Calculated properties

[RPBE] diffusion of the pair of substitutional Cu and a vacancy on Ta sites along the (11-22) twin boundary in WC-type TaN (remark: not checked against measurements; not relaxed in its magnetic state): defect segregation energy with respect to bulk TaN (negative = bound) = -3.33 eV